{"compound": "orthorhombic As1 Ga3 N2", "space_group": "Imm2, no. 44", "system": "(1 0 0)-oriented surface, 5.1 Å thick film", "method": "DFT (LDA)", "ionization energy [eV]": 5.40}
{"compound": "hexagonal Rb1 Sn3", "space_group": "P6_3/mmc, no. 194", "system": "(0001)-oriented surface, 8.1 Å thick film", "method": "vdW-DF-cx", "WF [eV]": 1.90}
{"compound": "monoclinic S5 Sn4 Te3", "space_group": "Cm, no. 8", "method": "PBE+D3(BJ)", "DOS within ~0.4 eV of E_F [states/eV per atom]": 0.200}
{"compound": "B2 AlRh", "system": "Pt(Rh), 12.5% Pt-doped", "method": "DFT-PBE", "remark": "doubtful", "DOS within ~0.4 eV of E_F [states/eV per atom]": 0.381}
{"compound": "rhombohedral Al1 B2 In1 P4", "space_group": "R3m, no. 160", "system": "neutral Va(In), 32-atom supercell", "method": "DFT-r2SCAN", "average outward displacement of the defect's nearest neighbors [Å]": -0.522, "max. displacement of host atoms [Å]": 0.740}
{"compound": "tetragonal Ir2 Si2 Y1", "space_group": "I4/mmm, no. 139", "method": "DFT-PBE", "remark": "doubtful: it includes the strain energy of another functional's geometry", "formation energy per atom [eV atom⁻¹]": -1.06}
{"compound": "SrPbZrTiO6", "space_group": "Pm", "method": "SevenNet-l3i5 (machine-learned potential)", "mean atomic volume [Å^3/atom]": 14.1}
{"compound": "monoclinic Al3 As5 Ga1 In1", "space_group": "Pm, no. 6", "method": "PET-MAD-S 1.6+D3(BJ) (machine-learned potential)", "formation energy per atom [eV atom⁻¹]": -0.51}
{"compound": "monoclinic Pt1 Se4 Sn1", "space_group": "C2/m, no. 12", "system": "two-dimensional crystal, layer number N = 1", "method": "PBE+D3(BJ)", "CBM depth below vacuum [eV]": 4.64}
{"compound": "monoclinic Mo1 S4 W1", "space_group": "C2/m, no. 12", "system": "two-dimensional crystal, layer number N = 1", "method": "MACE-MPA-0+D3(BJ) (machine-learned potential)", "cleavage energy [J m⁻²]": 0.52}
{"compound": "tetragonal Ba2 Hf3 O12 Sr2 Zr1", "space_group": "P4mm, no. 99", "method": "DFT-PBE", "remark": "doubtful: it includes the strain energy of another functional's geometry", "enthalpy of mixing ΔH_mix from the P4/mmm end members BaSrHf2O6 and BaSrZr2O6 [meV/atom]": -0.048}
{"compound": "trigonal Al2 In1 Sb1 Sr1", "space_group": "P3m1, no. 156", "method": "DFT-PBEsol", "mean atomic volume [Å^3/atom]": 27.5}